Q: What does HSE06 give for tetragonal V$_5$O$_{20}$P$_3$ (P4/n)?
A: The calculated E$_g$ is 2.80 eV.

Task: estimate the HSE06 result for trigonal ZrHfSe$_2$S$_2$ (P3m1).
Answer: calculated E$_g$ 1.32 eV

Task: estimate the r²SCAN result for monoclinic TaSc$_3$LaCN$_4$ (C2/m).
Answer: calculated E$_g$ 0.00 eV

Q: What does r²SCAN give for rhombohedral MnCaO$_2$ (R$\bar{3}$m)?
A: The calculated E$_g$ is 2.55 eV.

Q: What does HSE06 give for orthorhombic In$_2$Zn$_{23}$O$_{26}$ (Amm2)?
A: The calculated E$_g$ is 2.18 eV.

Task: estimate the HSE06 result for NaLiV2Mo2O12 (C2/m).
Answer: calculated E$_g$ 0.00 eV

Q: What does r²SCAN give for rhombohedral Zr$_9$In$_6$N$_{13}$ (R3m)?
A: The calculated E$_g$ is 0.00 eV.

Task: estimate the HSE06 result for Cu2ZnMo2O8 (P21/c).
Answer: calculated E$_g$ 2.58 eV

Measurements on GaCuTe2 (chalcopyrite, I-42d) find a band gap of 1.23 eV.
Q: What does HSE06 give for orthorhombic GaCuTe$_2$ (Pna2$_1$)?
A: The calculated E$_g$ is 1.46 eV.

Task: estimate the HSE06 result for K3Na5Ba4O8 (P-3m1).
Answer: calculated E$_g$ 3.71 eV

Q: What does r²SCAN give for trigonal Au$_3$Pt$_{13}$Ti$_4$ (P$\bar{3}$m1)?
A: The calculated E$_g$ is 0.00 eV.

Q: What does HSE06 give for rhombohedral Ga$_2$CaAs$_2$ (R$\bar{3}$m)?
A: The calculated E$_g$ is 0.41 eV.